{"compound": "SnNb4Ti", "space_group": "Cmmm", "method": "DFT-r2SCAN", "remark": "metallic, and in good metals electrons carry most of the heat", "ratio of bulk to shear moduli (K/G)": 2.77, "longitudinal wave speed cL [km/s]": 5.34, "shear wave velocity [km/s]": 2.63, "mean sound velocity vm [km/s]": 2.96, "θD [K]": 334, "amorphous limit of the lattice thermal conductivity [W/mK]": 0.85}
{"compound": "Eu3Ba2Si7", "space_group": "P-62m", "method": "DFT-r2SCAN", "remark": "metallic, and in good metals electrons carry most of the heat", "ratio of bulk to shear moduli (K/G)": 1.58, "longitudinal wave speed cL [km/s]": 4.43, "shear wave velocity [km/s]": 2.59, "mean sound velocity vm [km/s]": 2.87, "θD [K]": 291, "amorphous limit of the lattice thermal conductivity [W/mK]": 0.62}
{"compound": "Ir5CrMo2", "space_group": "Amm2", "method": "DFT-r2SCAN", "remark": "metallic, and in good metals electrons carry most of the heat", "ratio of bulk to shear moduli (K/G)": 1.72, "longitudinal wave speed cL [km/s]": 5.67, "shear wave velocity [km/s]": 3.24, "mean sound velocity vm [km/s]": 3.60, "θD [K]": 443, "amorphous limit of the lattice thermal conductivity [W/mK]": 1.2}
{"compound": "Ta4BP", "space_group": "P4/mcc", "method": "DFT-r2SCAN", "remark": "metallic, and in good metals electrons carry most of the heat", "ratio of bulk to shear moduli (K/G)": 1.75, "longitudinal wave speed cL [km/s]": 5.46, "shear wave velocity [km/s]": 3.11, "mean sound velocity vm [km/s]": 3.46, "θD [K]": 422, "amorphous limit of the lattice thermal conductivity [W/mK]": 1.1}
{"compound": "IrNiSr", "space_group": "Imma", "method": "DFT-r2SCAN", "remark": "metallic, and in good metals electrons carry most of the heat", "ratio of bulk to shear moduli (K/G)": 2.54, "longitudinal wave speed cL [km/s]": 4.18, "shear wave velocity [km/s]": 2.12, "mean sound velocity vm [km/s]": 2.38, "θD [K]": 271, "amorphous limit of the lattice thermal conductivity [W/mK]": 0.69}
{"compound": "BaCr2P4O14", "space_group": "P-1", "method": "r2SCAN+U", "ratio of bulk to shear moduli (K/G)": 1.16, "longitudinal wave speed cL [km/s]": 6.17, "shear wave velocity [km/s]": 3.91, "mean sound velocity vm [km/s]": 4.30, "θD [K]": 542, "amorphous limit of the lattice thermal conductivity [W/mK]": 1.4}
{"compound": "Ir2VScSb2", "space_group": "Pmn2_1", "method": "DFT-r2SCAN", "ratio of bulk to shear moduli (K/G)": 2.36, "longitudinal wave speed cL [km/s]": 4.90, "shear wave velocity [km/s]": 2.55, "mean sound velocity vm [km/s]": 2.85, "θD [K]": 315, "amorphous limit of the lattice thermal conductivity [W/mK]": 0.77}
{"compound": "Rh3Ba8O", "space_group": "R-3m", "method": "r2SCAN+rVV10", "remark": "metallic, and in good metals electrons carry most of the heat", "ratio of bulk to shear moduli (K/G)": 2.66, "longitudinal wave speed cL [km/s]": 2.12, "shear wave velocity [km/s]": 1.06, "mean sound velocity vm [km/s]": 1.19, "θD [K]": 104, "amorphous limit of the lattice thermal conductivity [W/mK]": 0.20}
{"compound": "cubic perovskite CaRbF3", "method": "DFT-r2SCAN", "ratio of bulk to shear moduli (K/G)": 1.85, "longitudinal wave speed cL [km/s]": 5.25, "shear wave velocity [km/s]": 2.94, "mean sound velocity vm [km/s]": 3.27, "θD [K]": 374, "amorphous limit of the lattice thermal conductivity [W/mK]": 0.91, "experiment": "longitudinal speed of sound 5.028 km/s (cubic perovskite, 298 K, isotropic Hill average of measured single-crystal elastic constants, ultrasonic pulse), transverse speed of sound 2.821 km/s (cubic perovskite, 298 K, isotropic Hill average of measured single-crystal elastic constants, ultrasonic pulse), Debye temperature 358.7 K (cubic perovskite, 298 K, from elastic constants, from Hill-average sound velocities, ultrasonic pulse)"}
{"compound": "NbScP", "space_group": "Pnma", "method": "DFT-r2SCAN", "remark": "metallic, and in good metals electrons carry most of the heat", "ratio of bulk to shear moduli (K/G)": 1.54, "longitudinal wave speed cL [km/s]": 7.10, "shear wave velocity [km/s]": 4.19, "mean sound velocity vm [km/s]": 4.64, "θD [K]": 537, "amorphous limit of the lattice thermal conductivity [W/mK]": 1.3}
{"compound": "PdNiYLa", "space_group": "Amm2", "method": "DFT-r2SCAN", "remark": "metallic, and in good metals electrons carry most of the heat", "ratio of bulk to shear moduli (K/G)": 3.20, "longitudinal wave speed cL [km/s]": 3.84, "shear wave velocity [km/s]": 1.80, "mean sound velocity vm [km/s]": 2.03, "θD [K]": 213, "amorphous limit of the lattice thermal conductivity [W/mK]": 0.52}
{"compound": "Gd(OH)Se", "space_group": "P21/m", "method": "DFT-r2SCAN", "ratio of bulk to shear moduli (K/G)": 2.27, "longitudinal wave speed cL [km/s]": 4.08, "shear wave velocity [km/s]": 2.15, "mean sound velocity vm [km/s]": 2.40, "θD [K]": 276, "amorphous limit of the lattice thermal conductivity [W/mK]": 0.70}
{"compound": "Al2ZnY8", "space_group": "C2/m", "method": "DFT-r2SCAN", "remark": "metallic, and in good metals electrons carry most of the heat", "ratio of bulk to shear moduli (K/G)": 1.96, "longitudinal wave speed cL [km/s]": 4.22, "shear wave velocity [km/s]": 2.32, "mean sound velocity vm [km/s]": 2.59, "θD [K]": 254, "amorphous limit of the lattice thermal conductivity [W/mK]": 0.54}
{"compound": "C10H12N2O2", "space_group": "P-1", "method": "r2SCAN+rVV10", "ratio of bulk to shear moduli (K/G)": 2.22, "longitudinal wave speed cL [km/s]": 3.92, "shear wave velocity [km/s]": 2.08, "mean sound velocity vm [km/s]": 2.33, "θD [K]": 339, "amorphous limit of the lattice thermal conductivity [W/mK]": 1.1}
{"compound": "AlLaO3", "space_group": "P-1", "method": "DFT-r2SCAN", "ratio of bulk to shear moduli (K/G)": 2.37, "longitudinal wave speed cL [km/s]": 5.79, "shear wave velocity [km/s]": 3.01, "mean sound velocity vm [km/s]": 3.37, "θD [K]": 417, "amorphous limit of the lattice thermal conductivity [W/mK]": 1.1}
{"compound": "C22H32N2O11", "space_group": "P1", "method": "r2SCAN+rVV10", "ratio of bulk to shear moduli (K/G)": 2.52, "longitudinal wave speed cL [km/s]": 3.90, "shear wave velocity [km/s]": 1.99, "mean sound velocity vm [km/s]": 2.23, "θD [K]": 323, "amorphous limit of the lattice thermal conductivity [W/mK]": 1.0}